Computed values

SOGGA11 run on ordered MoSe₁.₅Te₀.₅ (R3m), V_Se⁰ (site 1 of 3), pure-element reservoirs, 24-atom supercell (remark: doubtful: it includes the strain energy of another functional's geometry) finished: formation enthalpy = 2.55 eV
r2SCAN+D3(BJ) run on RuZnSn₄ (I4/mcm), Zn_Sn⁰, pure-element reservoirs, 24-atom supercell (remark: doubtful) finished: formation enthalpy = -0.03 eV
r2SCAN+SOC run on ScAu₄Zn₃ (P4/mmm), Sc_Au⁰, pure-element reservoirs, 32-atom supercell (remark: doubtful: it includes the strain energy of another functional's geometry) finished: formation enthalpy = -0.23 eV
PBEsol run on Mg₂HgZnTe₄ (Pm), V_Te⁰ (next to 1 Hg and 3 Mg), pure-element reservoirs, 32-atom supercell finished: formation enthalpy = 1.98 eV
r2SCAN+SOC run on Y6SiAs2Se3 (C2/m), neutral Se vacancy (site 2 of 2), 36-atom cell, from the pure elements (remark: doubtful: it includes the strain energy of another functional's geometry) finished: formation enthalpy = 4.74 eV
WC run on Ta₂Mo₃ (R3̄m), V_Ta⁰, Ta-rich limit, 35-atom supercell (remark: doubtful: it includes the strain energy of another functional's geometry) finished: formation enthalpy = 4.75 eV
r2SCAN+rVV10 run on Hf₂Zr₂Co₂In₅ (P2/m), V_Zr⁰, pure-element reservoirs, 33-atom supercell finished: formation enthalpy = 2.79 eV
HSE06 run on ordered Sn₀.₃₇₅Si₀.₆₂₅ (Pm), Oᵢ⁰, Sn-rich limit, 32-atom supercell (remark: doubtful: it includes the strain energy of another functional's geometry) finished: formation enthalpy = -2.84 eV
SevenNet-0 (machine-learned potential) run on KNaSn₂Cl₆ (R3), V_K⁰, pure-element reservoirs, 40-atom supercell finished: formation enthalpy = 2.92 eV
BEEF-vdW run on Sc6InS4 (P21/m), neutral Sc vacancy (6-fold site), 44-atom cell, from the pure elements (remark: doubtful: it includes the strain energy of another functional's geometry) finished: formation enthalpy = 1.07 eV
optPBE-vdW run on Ta6WC7 (P-1), neutral B interstitial, 42-atom cell, from the pure elements (remark: doubtful: it includes the strain energy of another functional's geometry) finished: formation enthalpy = 3.36 eV
r2SCAN+D3(BJ)-ATM run on Zr3TiN4 (P-1), neutral Ti vacancy, 32-atom cell, from the pure elements finished: formation enthalpy = 2.63 eV
MACE-MPA-0 (machine-learned potential) run on Sr₄SbP₂ (I4̄2d), P_Sb⁰, pure-element reservoirs, 28-atom supercell finished: formation enthalpy = 0.06 eV
r2SCAN run on Zr₄InTe₈ (R3̄m), Cᵢ⁰, pure-element reservoirs, 26-atom supercell finished: formation enthalpy = 1.54 eV
PET-OMat-S (machine-learned potential) run on InGa5P3Sb3 (P1), neutral In-on-Sb antisite (site 3 of 3), 24-atom cell, from the pure elements finished: formation enthalpy = 1.02 eV
PET-OMAD-S+D3(BJ) (machine-learned potential) run on Y₂Sc₃In₃N₈ (P4̄m2), Y_In⁰ (site 1 of 3), pure-element reservoirs, 32-atom supercell finished: formation enthalpy = -4.40 eV